Simulation summary

AuAl intermetallic (P21/m, no. 11), Al-rich by 0.2 at.%, β = 92°
functional: RPBE + transition-state theory with r²SCAN vibrations
remark: the same calculation in r2SCAN missed its lab check on diffusion in compounds; a lower path may exist
Arrhenius activation energy at 300 °C of the net-transport (not tracer) diffusivity of Al (across (100)): 1.78 eV
log10 of the net-transport (not tracer) diffusivity of Al in cm²/s at 100 °C (across (100)): -22.0
log10 of the net-transport (not tracer) diffusivity of Al in cm²/s at 300 °C (across (100)): -15.0
log10 of the net-transport (not tracer) diffusivity of Al in cm²/s at 400 °C (across (100)): -12.7

Pd2Al3 (P-3m1), stoichiometric crystal
functional: PBEsol + transition-state theory with r²SCAN vibrations
remark: the same calculation in r2SCAN missed its lab check on diffusion in compounds; a lower path may exist
Arrhenius activation energy at 300 °C of the net-transport (not tracer) diffusivity of Al (in the basal plane): 1.34 eV
log10 of the net-transport (not tracer) diffusivity of Al in cm²/s at 100 °C (in the basal plane): -18.8
log10 of the net-transport (not tracer) diffusivity of Al in cm²/s at 300 °C (in the basal plane): -12.5
log10 of the net-transport (not tracer) diffusivity of Al in cm²/s at 400 °C (in the basal plane): -10.8

PdAl intermetallic (P213, no. 198), 0.2 atomic percent excess aluminum
functional: RPBE + transition-state theory with r²SCAN vibrations
remark: the same calculation in r2SCAN missed its lab check on diffusion in compounds
Arrhenius activation energy at 300 °C of the net-transport (not tracer) diffusivity of Al: 2.79 eV
log10 of the net-transport (not tracer) diffusivity of Al in cm²/s at 100 °C: -38.4
log10 of the net-transport (not tracer) diffusivity of Al in cm²/s at 300 °C: -25.6
log10 of the net-transport (not tracer) diffusivity of Al in cm²/s at 400 °C: -21.9

Al5Mo intermetallic (R-3c, no. 167), 0.2 atomic percent excess aluminum
functional: RPBE + transition-state theory with r²SCAN vibrations
remark: the same calculation in r2SCAN missed its lab check on diffusion in compounds; a lower path may exist
Arrhenius activation energy at 300 °C of the net-transport (not tracer) diffusivity of Al (in the basal plane): 1.37 eV
log10 of the net-transport (not tracer) diffusivity of Al in cm²/s at 100 °C (in the basal plane): -19.8
log10 of the net-transport (not tracer) diffusivity of Al in cm²/s at 300 °C (in the basal plane): -13.3
log10 of the net-transport (not tracer) diffusivity of Al in cm²/s at 400 °C (in the basal plane): -11.5

Al5W (P6322), 0.2 at.% excess W
functional: r²SCAN + transition-state theory with r²SCAN vibrations
remark: this method missed its lab check on diffusion in compounds; a lower path may exist
Arrhenius activation energy at 300 °C of the net-transport (not tracer) diffusivity of Al (along c): 2.03 eV
log10 of the net-transport (not tracer) diffusivity of Al in cm²/s at 100 °C (along c): -29.1
log10 of the net-transport (not tracer) diffusivity of Al in cm²/s at 300 °C (along c): -19.6
log10 of the net-transport (not tracer) diffusivity of Al in cm²/s at 400 °C (along c): -16.9
prefactor of the net-transport (not tracer) diffusivity of Al (along c): 0.02 cm²/s
activation volume of the net-transport (not tracer) diffusivity of Al (along c): 0.93 atomic volumes

Al2Ti intermetallic (Cmmm, no. 65), ideal stoichiometry, b axis longer than a axis
functional: r²SCAN + transition-state theory with r²SCAN vibrations
remark: this method missed its lab check on diffusion in compounds; a lower path may exist
Arrhenius activation energy at 300 °C of the net-transport (not tracer) diffusivity of Al (along b): 3.52 eV
log10 of the net-transport (not tracer) diffusivity of Al in cm²/s at 100 °C (along b): -48.0
log10 of the net-transport (not tracer) diffusivity of Al in cm²/s at 300 °C (along b): -31.4
log10 of the net-transport (not tracer) diffusivity of Al in cm²/s at 400 °C (along b): -26.8
prefactor of the net-transport (not tracer) diffusivity of Al (along b): 0.3 cm²/s
activation volume of the net-transport (not tracer) diffusivity of Al (along b): 0.94 atomic volumes

Al8Mo3 intermetallic (C2/m, no. 12), exact stoichiometry, axes chosen so that β = 101°
functional: r²SCAN + transition-state theory with r²SCAN vibrations
remark: this method missed its lab check on diffusion in compounds; a lower path may exist
Arrhenius activation energy at 300 °C of the net-transport (not tracer) diffusivity of Al (along b): 2.91 eV
log10 of the net-transport (not tracer) diffusivity of Al in cm²/s at 100 °C (along b): -40.6
log10 of the net-transport (not tracer) diffusivity of Al in cm²/s at 300 °C (along b): -26.9
log10 of the net-transport (not tracer) diffusivity of Al in cm²/s at 400 °C (along b): -23.1
prefactor of the net-transport (not tracer) diffusivity of Al (along b): 0.04 cm²/s
activation volume of the net-transport (not tracer) diffusivity of Al (along b): 0.77 atomic volumes

Al3Y intermetallic (P63/mmc, no. 194), 0.2 atomic percent excess yttrium
functional: PBEsol + transition-state theory with r²SCAN vibrations
remark: the same calculation in r2SCAN missed its lab check on diffusion in compounds; a lower path may exist
Arrhenius activation energy at 300 °C of the net-transport (not tracer) diffusivity of Al (in the basal plane): 2.35 eV
log10 of the net-transport (not tracer) diffusivity of Al in cm²/s at 100 °C (in the basal plane): -34.6
log10 of the net-transport (not tracer) diffusivity of Al in cm²/s at 300 °C (in the basal plane): -23.5
log10 of the net-transport (not tracer) diffusivity of Al in cm²/s at 400 °C (in the basal plane): -20.5

CuAl (C2/m), stoichiometric crystal, cell with β = 125°
functional: RPBE + transition-state theory with r²SCAN vibrations
remark: the same calculation in r2SCAN missed its lab check on diffusion in compounds; leaves out a mechanism that could be faster; a lower path may exist
Arrhenius activation energy at 300 °C of the net-transport (not tracer) diffusivity of Al (along a): 1.62 eV
log10 of the net-transport (not tracer) diffusivity of Al in cm²/s at 100 °C (along a): -22.8
log10 of the net-transport (not tracer) diffusivity of Al in cm²/s at 300 °C (along a): -15.1
log10 of the net-transport (not tracer) diffusivity of Al in cm²/s at 400 °C (along a): -13.0

HfAl intermetallic (Cmcm, no. 63), 0.2 atomic percent excess aluminum
functional: RPBE + transition-state theory with r²SCAN vibrations
remark: the same calculation in r2SCAN missed its lab check on diffusion in compounds; a lower path may exist
Arrhenius activation energy at 300 °C of the net-transport (not tracer) diffusivity of Al (along c): 3.49 eV
log10 of the net-transport (not tracer) diffusivity of Al in cm²/s at 100 °C (along c): -46.6
log10 of the net-transport (not tracer) diffusivity of Al in cm²/s at 300 °C (along c): -30.1
log10 of the net-transport (not tracer) diffusivity of Al in cm²/s at 400 °C (along c): -25.6

Ru2Al3 intermetallic (I4/mmm, no. 139), 0.2 atomic percent excess aluminum
functional: r²SCAN + transition-state theory with r²SCAN vibrations
remark: this method missed its lab check on diffusion in compounds; uses lower magnetic states in which it wasn't relaxed; a lower path may exist
Arrhenius activation energy at 300 °C of the net-transport (not tracer) diffusivity of Al (in the basal plane): 3.20 eV
log10 of the net-transport (not tracer) diffusivity of Al in cm²/s at 100 °C (in the basal plane): -49.1
log10 of the net-transport (not tracer) diffusivity of Al in cm²/s at 300 °C (in the basal plane): -34.1
log10 of the net-transport (not tracer) diffusivity of Al in cm²/s at 400 °C (in the basal plane): -29.8
prefactor of the net-transport (not tracer) diffusivity of Al (in the basal plane): 1e-06 cm²/s
activation volume of the net-transport (not tracer) diffusivity of Al (in the basal plane): 0.72 atomic volumes

Al3Zr intermetallic (I4/mmm, no. 139), tetragonal D0_23, Zr excess of 0.2 at.%
functional: RPBE + transition-state theory with r²SCAN vibrations
remark: the same calculation in r2SCAN missed its lab check on diffusion in compounds; a lower path may exist
Arrhenius activation energy at 300 °C of the net-transport (not tracer) diffusivity of Al (along c): 2.10 eV
log10 of the net-transport (not tracer) diffusivity of Al in cm²/s at 100 °C (along c): -30.5
log10 of the net-transport (not tracer) diffusivity of Al in cm²/s at 300 °C (along c): -20.6
log10 of the net-transport (not tracer) diffusivity of Al in cm²/s at 400 °C (along c): -17.8